Relaxed structures from a DFT study of Mo(PF3)6 adsorbed on Si-terminated Mo5Si3(110)

They can include metastable forms and reference structures, such as a clean host or a free molecule. Learned potentials proposed many of the starting structures, and made any amorphous part.

A slab (F18Mo51P6Si40), relaxed in rev-vdW-DF2 with the first 35 atoms held:
115
Lattice="14.0363 0 0 -6.6495 11.9353 0 0 0 27.5" pbc="T T F"
Si 1.071 0.597 6
Si 3.213 1.79 6
Si 5.356 2.984 6
Si 7.498 4.177 6
Si 9.64 5.371 6
Si -2.254 6.564 6
Si -0.111 7.758 6
Si 2.031 8.951 6
Si 4.173 10.145 6
Si 6.316 11.339 6
Mo 5.286 0.589 7.01
Mo 10.893 0.604 7.01
Mo 1.141 2.991 7.01
Mo 9.571 2.977 7.01
Mo -0.181 5.364 7.01
Mo 5.425 5.378 7.01
Mo -4.326 7.765 7.01
Mo 4.104 7.751 7.01
Mo -5.648 10.138 7.01
Mo -0.042 10.152 7.01
Si 8.089 0.597 7.129
Si -1.662 2.984 7.129
Si 2.622 5.371 7.129
Si 6.907 7.758 7.129
Si -2.845 10.145 7.129
Mo 2.634 0.311 8.058
Mo -0.491 0.882 8.058
Mo 6.918 2.699 8.058
Mo 3.793 3.269 8.058
Mo -2.833 5.086 8.058
Mo 8.078 5.656 8.058
Mo 1.451 7.473 8.058
Mo -1.674 8.043 8.058
Mo 5.736 9.86 8.058
Mo 2.611 10.43 8.058
Mo 7.037 0.012 9.428
Mo 9.142 1.182 9.428
Si 4.839 1.394 9.378
Si 1.589 2.188 9.378
Mo 11.321 2.399 9.428
Mo -0.609 3.569 9.428
Si 9.123 3.781 9.378
Si 5.873 4.574 9.379
Mo 1.569 4.786 9.428
Mo 3.675 5.956 9.428
Si -0.628 6.168 9.378
Si -3.878 6.961 9.377
Mo 5.854 7.172 9.427
Mo 7.96 8.343 9.426
Si 3.656 8.555 9.379
Si 0.406 9.348 9.379
Mo -3.898 9.56 9.425
Mo -1.791 10.73 9.426
Si -6.096 10.942 9.376
Si 4.69 11.735 9.378
Mo 2.648 0.288 10.725
Mo -0.505 0.908 10.725
Mo 6.932 2.674 10.727
Mo 3.78 3.294 10.727
Mo -2.819 5.061 10.725
Mo 8.065 5.681 10.727
Mo 1.464 7.448 10.727
Mo -1.687 8.068 10.727
Mo 5.748 9.835 10.726
Mo 2.598 10.455 10.727
Mo 5.287 0.591 11.731
Mo 10.892 0.602 11.731
Mo 1.14 2.99 11.731
Mo 9.572 2.978 11.731
Mo -0.18 5.366 11.731
Mo 5.425 5.376 11.732
Mo -4.327 7.765 11.727
Mo 4.105 7.753 11.732
Mo -5.647 10.14 11.725
Mo -0.043 10.151 11.731
Si 8.089 0.597 11.841
Si -1.662 2.984 11.842
Si 2.623 5.371 11.841
Si 6.906 7.758 11.837
Si -2.844 10.145 11.834
Si 1.071 0.597 12.75
Si 6.316 11.339 12.749
Si 3.213 1.791 12.754
Si 5.356 2.983 12.758
Si 7.499 4.179 12.756
Si 9.643 5.37 12.755
Si -2.255 6.564 12.755
Si -0.112 7.759 12.759
Si 2.031 8.952 12.754
Si 4.174 10.145 12.76
F -3.552 10.557 15.122
F 7.085 8.785 15.25
F 9.269 7.867 15.501
F -0.008 0.704 16.116
F 2.935 0.638 16.378
P 8.113 8.459 16.402
P -3.691 11.014 16.628
F 5.727 10.998 16.61
F 7.485 7.086 16.86
F -2.17 10.89 17.027
P 7.049 11.585 17.245
F -2.503 8.134 18.045
Mo -5.343 10.07 18.042
F 13.019 0.642 18.265
P -3.807 8.474 18.866
F 5.836 8.397 18.978
F 9.729 6.993 19.087
P 7.045 9.251 19.525
F 1.571 1.172 19.644
P -4.632 11.596 19.7
F -3.082 11.842 19.881
F -3.128 8.679 20.277
F 6.204 10.293 20.362
F 7.455 8.306 20.721
F -4.978 11.323 21.216

A slab (F18Mo51P6Si40), relaxed in rev-vdW-DF2 with the first 35 atoms held:
115
Lattice="14.0363 0 0 -6.6495 11.9353 0 0 0 27.5" pbc="T T F"
Si 1.071 0.597 6
Si 3.213 1.79 6
Si 5.356 2.984 6
Si 7.498 4.177 6
Si 9.64 5.371 6
Si -2.254 6.564 6
Si -0.111 7.758 6
Si 2.031 8.951 6
Si 4.173 10.145 6
Si 6.316 11.339 6
Mo 5.286 0.589 7.01
Mo 10.893 0.604 7.01
Mo 1.141 2.991 7.01
Mo 9.571 2.977 7.01
Mo -0.181 5.364 7.01
Mo 5.425 5.378 7.01
Mo -4.326 7.765 7.01
Mo 4.104 7.751 7.01
Mo -5.648 10.138 7.01
Mo -0.042 10.152 7.01
Si 8.089 0.597 7.129
Si -1.662 2.984 7.129
Si 2.622 5.371 7.129
Si 6.907 7.758 7.129
Si -2.845 10.145 7.129
Mo 2.634 0.311 8.058
Mo -0.491 0.882 8.058
Mo 6.918 2.699 8.058
Mo 3.793 3.269 8.058
Mo -2.833 5.086 8.058
Mo 8.078 5.656 8.058
Mo 1.451 7.473 8.058
Mo -1.674 8.043 8.058
Mo 5.736 9.86 8.058
Mo 2.611 10.43 8.058
Mo 7.036 0.012 9.428
Mo 9.142 1.182 9.429
Si 4.839 1.394 9.378
Si 1.588 2.187 9.377
Mo 11.321 2.398 9.427
Mo -0.61 3.569 9.426
Si 9.123 3.781 9.379
Si 5.873 4.574 9.379
Mo 1.569 4.785 9.425
Mo 3.675 5.956 9.427
Si -0.628 6.168 9.377
Si 10.156 6.961 9.378
Mo 5.854 7.173 9.428
Mo 7.959 8.344 9.428
Si 3.656 8.555 9.379
Si 0.407 9.349 9.378
Mo -3.898 9.56 9.428
Mo -1.792 10.731 9.428
Si -6.096 10.942 9.378
Si 4.691 11.735 9.379
Mo 2.648 0.286 10.723
Mo -0.504 0.907 10.727
Mo 6.931 2.674 10.728
Mo 3.78 3.293 10.727
Mo 11.215 5.061 10.727
Mo 8.064 5.681 10.727
Mo 1.464 7.449 10.728
Mo -1.688 8.07 10.722
Mo 5.749 9.835 10.728
Mo 2.597 10.455 10.728
Mo 5.287 0.592 11.732
Mo 10.892 0.603 11.732
Mo 1.139 2.991 11.726
Mo 9.572 2.979 11.732
Mo -0.18 5.364 11.726
Mo 5.424 5.376 11.732
Mo 4.104 7.753 11.732
Mo 9.708 7.764 11.731
Mo -5.647 10.138 11.731
Mo -0.043 10.152 11.731
Si 8.089 0.597 11.841
Si -1.663 2.984 11.837
Si 2.623 5.371 11.835
Si 6.906 7.758 11.841
Si -2.845 10.145 11.842
Si -2.253 6.567 12.747
Si 1.076 0.594 12.752
Si 3.211 1.789 12.753
Si 5.354 2.984 12.76
Si 7.498 4.178 12.755
Si 9.64 5.372 12.758
Si -0.116 7.76 12.751
Si 2.03 8.951 12.757
Si 4.173 10.145 12.757
Si 6.317 11.34 12.756
F 1.651 5.775 15.126
F -2.035 4.042 15.29
F -0.242 2.476 15.377
F 2.53 3.675 15.816
F -2.187 6.757 16.325
P -1.082 3.383 16.361
P 1.867 4.955 16.458
F -0.05 7.8 16.459
F 11.958 2.267 16.868
F 3.195 5.669 16.927
P -0.911 6.74 17.251
Mo 0.058 4.698 17.966
F 0.493 1.311 18.421
F -1.456 7.713 18.373
F 2.569 2.456 18.619
F 10.781 4.585 18.727
P 1.032 2.733 18.843
F 1.652 7.425 19.307
P -1.823 4.423 19.375
P 1.279 5.916 19.587
F 2.723 5.41 19.975
F 11.964 3.041 20.096
F 1.003 2.515 20.407
F -2.048 5.362 20.619
F 0.72 6.097 21.048

A slab (F18Mo51P6Si40), relaxed in rev-vdW-DF2 with the first 35 atoms held:
115
Lattice="14.0363 0 0 -6.6495 11.9353 0 0 0 27.5" pbc="T T F"
Si 1.071 0.597 6
Si 3.213 1.79 6
Si 5.356 2.984 6
Si 7.498 4.177 6
Si 9.64 5.371 6
Si -2.254 6.564 6
Si -0.111 7.758 6
Si 2.031 8.951 6
Si 4.173 10.145 6
Si 6.316 11.339 6
Mo 5.286 0.589 7.01
Mo 10.893 0.604 7.01
Mo 1.141 2.991 7.01
Mo 9.571 2.977 7.01
Mo -0.181 5.364 7.01
Mo 5.425 5.378 7.01
Mo -4.326 7.765 7.01
Mo 4.104 7.751 7.01
Mo -5.648 10.138 7.01
Mo -0.042 10.152 7.01
Si 8.089 0.597 7.129
Si -1.662 2.984 7.129
Si 2.622 5.371 7.129
Si 6.907 7.758 7.129
Si -2.845 10.145 7.129
Mo 2.634 0.311 8.058
Mo -0.491 0.882 8.058
Mo 6.918 2.699 8.058
Mo 3.793 3.269 8.058
Mo -2.833 5.086 8.058
Mo 8.078 5.656 8.058
Mo 1.451 7.473 8.058
Mo -1.674 8.043 8.058
Mo 5.736 9.86 8.058
Mo 2.611 10.43 8.058
Mo 7.037 0.011 9.426
Mo 9.143 1.182 9.427
Si 4.838 1.394 9.376
Si 1.588 2.187 9.378
Mo 11.321 2.399 9.428
Mo -0.61 3.569 9.428
Si 9.124 3.781 9.378
Si 5.874 4.575 9.378
Mo 1.569 4.786 9.428
Mo 3.675 5.956 9.428
Si -0.629 6.168 9.378
Si -3.878 6.961 9.379
Mo 5.854 7.173 9.428
Mo 7.96 8.343 9.428
Si 3.656 8.555 9.378
Si 0.406 9.348 9.377
Mo -3.898 9.559 9.427
Mo -1.792 10.73 9.426
Si -6.096 10.941 9.378
Si 4.69 11.735 9.379
Mo 2.645 0.286 10.726
Mo -0.505 0.907 10.727
Mo 6.933 2.675 10.725
Mo 3.779 3.295 10.724
Mo -2.82 5.061 10.727
Mo 8.065 5.681 10.727
Mo 1.466 7.447 10.725
Mo -1.686 8.068 10.727
Mo 5.749 9.835 10.727
Mo 2.598 10.455 10.727
Mo 5.286 0.592 11.723
Mo 10.891 0.602 11.732
Mo 1.14 2.989 11.732
Mo 9.571 2.979 11.731
Mo -0.18 5.364 11.731
Mo 5.425 5.377 11.731
Mo 4.105 7.753 11.731
Mo 9.71 7.763 11.732
Mo -5.647 10.14 11.732
Mo -0.043 10.151 11.727
Si 8.09 0.597 11.837
Si -1.663 2.984 11.841
Si 2.622 5.371 11.842
Si 6.907 7.758 11.841
Si -2.846 10.145 11.836
Si 3.215 1.789 12.748
Si 5.355 2.984 12.748
Si 1.071 0.597 12.759
Si 7.497 4.178 12.755
Si 9.641 5.371 12.758
Si -2.253 6.566 12.756
Si -0.108 7.755 12.755
Si 2.03 8.95 12.755
Si 4.172 10.145 12.759
Si 6.316 11.339 12.754
F 7.303 1.227 15.19
F -0.59 10.517 15.235
F -2.92 11.023 15.306
F 4.192 3.092 16.08
P -1.708 10.845 16.301
F 2.514 1.445 16.454
F 7.133 3.11 16.634
P 7.123 1.534 16.728
F -2.018 9.359 16.738
F 8.629 1.34 17.159
P 3.801 2.015 17.168
F 1.445 10.317 17.787
Mo 5.417 0.488 18.002
F 3.07 2.988 18.17
F -4.062 10.602 18.698
P 0.346 10.849 18.789
F -0.149 9.449 19.32
P -2.947 11.513 19.348
P 5.999 1.926 19.788
F 7.506 2.367 19.948
F 5.345 3.352 19.933
F 1.308 11.205 19.99
F 2.742 0.573 20.11
F -2.594 10.585 20.573
F 5.767 1.429 21.269

A slab (F18Mo51P6Si40), relaxed in rev-vdW-DF2 with the first 35 atoms held:
115
Lattice="14.0363 0 0 -6.6495 11.9353 0 0 0 27.5" pbc="T T F"
Si 1.071 0.597 6
Si 3.213 1.79 6
Si 5.356 2.984 6
Si 7.498 4.177 6
Si 9.64 5.371 6
Si -2.254 6.564 6
Si -0.111 7.758 6
Si 2.031 8.951 6
Si 4.173 10.145 6
Si 6.316 11.339 6
Mo 5.286 0.589 7.01
Mo 10.893 0.604 7.01
Mo 1.141 2.991 7.01
Mo 9.571 2.977 7.01
Mo -0.181 5.364 7.01
Mo 5.425 5.378 7.01
Mo -4.326 7.765 7.01
Mo 4.104 7.751 7.01
Mo -5.648 10.138 7.01
Mo -0.042 10.152 7.01
Si 8.089 0.597 7.129
Si -1.662 2.984 7.129
Si 2.622 5.371 7.129
Si 6.907 7.758 7.129
Si -2.845 10.145 7.129
Mo 2.634 0.311 8.058
Mo -0.491 0.882 8.058
Mo 6.918 2.699 8.058
Mo 3.793 3.269 8.058
Mo -2.833 5.086 8.058
Mo 8.078 5.656 8.058
Mo 1.451 7.473 8.058
Mo -1.674 8.043 8.058
Mo 5.736 9.86 8.058
Mo 2.611 10.43 8.058
Mo 7.036 0.012 9.428
Mo 9.142 1.182 9.428
Si 4.839 1.394 9.378
Si 1.588 2.187 9.377
Mo 11.321 2.398 9.427
Mo -0.61 3.569 9.426
Si 9.123 3.78 9.379
Si 5.873 4.574 9.379
Mo 1.57 4.785 9.425
Mo 3.675 5.956 9.427
Si -0.628 6.168 9.377
Si 10.156 6.961 9.378
Mo 5.854 7.173 9.428
Mo 7.959 8.344 9.428
Si 3.656 8.555 9.379
Si 0.407 9.349 9.378
Mo -3.898 9.56 9.428
Mo -1.792 10.731 9.428
Si -6.096 10.942 9.378
Si 4.691 11.735 9.379
Mo 2.648 0.286 10.723
Mo -0.504 0.907 10.727
Mo 6.931 2.674 10.728
Mo 3.78 3.293 10.727
Mo 11.215 5.061 10.726
Mo 8.064 5.681 10.727
Mo 1.464 7.449 10.727
Mo -1.688 8.07 10.722
Mo 5.749 9.835 10.728
Mo 2.597 10.455 10.727
Mo 5.287 0.592 11.732
Mo 10.892 0.603 11.732
Mo 1.139 2.991 11.726
Mo 9.572 2.979 11.732
Mo -0.18 5.365 11.726
Mo 5.424 5.376 11.732
Mo 4.104 7.752 11.732
Mo 9.708 7.764 11.731
Mo -5.647 10.139 11.731
Mo -0.043 10.152 11.731
Si 8.09 0.597 11.841
Si -1.663 2.984 11.837
Si 2.623 5.371 11.835
Si 6.906 7.758 11.841
Si -2.845 10.145 11.842
Si -2.253 6.568 12.746
Si 1.075 0.595 12.752
Si 3.212 1.788 12.752
Si 5.354 2.984 12.759
Si 7.498 4.178 12.755
Si 9.64 5.372 12.758
Si -0.115 7.76 12.75
Si 2.03 8.951 12.756
Si 4.173 10.145 12.757
Si 6.316 11.341 12.756
F 1.741 5.866 15.136
F -2.001 4.11 15.284
F -0.258 2.491 15.405
F 2.488 3.685 15.725
F -2.138 6.829 16.32
P -1.069 3.445 16.368
P 1.911 4.975 16.428
F 0.006 7.86 16.434
F 11.937 2.37 16.897
F 3.287 5.578 16.916
P -0.853 6.806 17.234
Mo 0.107 4.759 17.948
F -1.382 7.782 18.36
F 0.48 1.374 18.454
F 2.588 2.471 18.566
P 1.066 2.791 18.832
F 10.842 4.752 18.773
F 1.814 7.461 19.183
P -1.757 4.508 19.384
P 1.365 5.988 19.534
F 11.99 3.106 20.05
F 2.778 5.433 19.966
F 1.081 2.602 20.4
F -1.922 5.399 20.672
F 0.799 6.271 20.976
